Computed values

| Crystal | Space group | Case | Method | Energy of formation [eV/atom] |
|---|---|---|---|---|
| EuSc22HfTe12Se24 | Pmm2, #25 | - | r2SCAN+rVV10 | -1.75 |
| GeSi | P-6m2 | - | r2SCAN+rVV10 | 0.03 |
| Gd7Cu16TaO32 | P2 | - | r2SCAN+U | -1.89 |
| Mg5TeSe4 | R-3m, #166 | - | r2SCAN | -1.34 |
| ThRh2Au | P4/mmm, #123 | no spin | r2SCAN | -0.81 |
| SrCa2SiO5 | P-4c2 | - | r2SCAN | -3.25 |
| Cs2PtTe2S | P-1, #2 | - | r2SCAN | -0.93 |
| La2TeS2 | I-42d, #122 | - | r2SCAN+rVV10 | -2.22 |
| Pd2ZnAl | Fm-3m, #225 | - | r2SCAN | -0.75 |
| RuIr3 | R-3m | - | r2SCAN | -0.02 |
| NaRh4Ga2Bi2 | P4/mmm, #123 | - | r2SCAN | -0.44 |
| Hf2MnCo3 | R-3m | - | r2SCAN | -0.29 |
| TbYSb2 | P4/mmm, #123 | - | r2SCAN+rVV10 | -1.41 |
| HoAgO2 | P6_3/mmc, #194 | - | r2SCAN | -2.52 |
| TaWSn | P4/nmm, #129 | - | r2SCAN | 0.17 |
| ScRuCuTe | F-43m, #216 | - | r2SCAN+rVV10 | -0.20 |
| BaAu4Zn6 | P-6m2, #187 | - | r2SCAN | -0.36 |
| ThZnAsN | Pmmn, #59 | - | r2SCAN | -1.24 |
| NaGaSiO4 | R3, #146 | - | r2SCAN | -2.51 |
| Fe6RhPd3 | C2/m | - | r2SCAN | -0.09 |
| BaLa3Ru7IrB8 | P-1, #2 | - | r2SCAN | -0.55 |
| K3SbO4 | P2/c, #13 | - | r2SCAN | -1.70 |
| Ag2TiS3 | Cmce, #64 | - | r2SCAN+rVV10 | -0.80 |
| Co2SiP | P2_1/c, #14 | - | r2SCAN | -0.52 |